r²SCAN gives Ba$_2$NaB$_{17}$C (No. 8) an E$_{hull}$ (compound itself excluded from the hull) of 29 meV atom⁻¹. r²SCAN+U gives MoTiCrO$_6$ (No. 102) an E$_{hull}$ (compound itself excluded from the hull) of 10 meV atom⁻¹. r²SCAN+U+rVV10 gives NiBiY$_2$O$_6$ (No. 1) an E$_{hull}$ (compound itself excluded from the hull) of 60 meV atom⁻¹. r²SCAN+U predicts that Sc$_2$FeCuO$_5$ (No. 187) has an E$_{hull}$ (compound itself excluded from the hull) of 28 meV atom⁻¹. r²SCAN gives BiY$_2$Se (No. 194) (remark: with spin-orbit coupling) an E$_{hull}$ (compound itself excluded from the hull) of 32 meV atom⁻¹. r²SCAN+rVV10 predicts that HgAuSrNaAs$_2$ (No. 51) has an E$_{hull}$ (compound itself excluded from the hull) of 54 meV atom⁻¹ and a total DOS at the Fermi energy of 0.04 per eV per atom. r²SCAN+rVV10 predicts that CaSnN2 (I-42d) has an E$_{hull}$ (compound itself excluded from the hull) of 74 meV atom⁻¹. r²SCAN predicts that beryllium monoxide (BeO) (No. 43) has an E$_{hull}$ (compound itself excluded from the hull) of 253 meV atom⁻¹. r²SCAN+rVV10 gives Al$_2$Co$_2$S$_5$ (No. 6) an E$_{hull}$ (compound itself excluded from the hull) of 19 meV atom⁻¹. r²SCAN gives ScSrO (No. 10) an E$_{hull}$ (compound itself excluded from the hull) of 52 meV atom⁻¹, a cohesion energy of 4.98 eV atom⁻¹ and a total DOS at the Fermi energy of 0.37 per eV per atom. r²SCAN gives InCu$_2$LaO$_5$ (No. 1) an E$_{hull}$ (compound itself excluded from the hull) of 50 meV atom⁻¹. r²SCAN predicts that NiCoThLa$_{10}$Sb$_{11}$ (No. 1) (remark: with spin-orbit coupling) has an E$_{hull}$ (compound itself excluded from the hull) of 61 meV atom⁻¹.